Calculated properties

one-shot HSE06 on r²SCAN+rVV10 orbitals and geometries gives a free-standing (100) slab of nonpolar orthorhombic (Pbcn) HfO2 with 6 cation layers (indexed on a 4.9 × 5.7 × 5.2 Å cell, with 1 × (O replaced by 2 F) on each face per 30 Å² cell) (remark: this method missed its lab check; the k-mesh can miss a band edge) an IE from the bulk valence band edge (two-face mean) of 9.59 eV.
r²SCAN+rVV10 predicts that a substrate-free ZrO2 film 6 cation layers thick, cut parallel to the (100) plane of the antipolar Pbca crystal (indexed on a 10.1 × 5.3 × 5.1 Å cell, with 2 × (O added as a peroxide) on each face per 27 Å² cell) (remark: the same calculation in HSE06 missed its lab check; the k-mesh can miss a band edge) has an IE from the bulk valence band edge (two-face mean) of 9.43 eV.